Calculated properties

[DFT-PBE] CdHgTe₂ (space group P3m1, no. 156), +5.4% shear strain between [11-20] and [1-100]: theoretical band gap Eg = 0.00 eV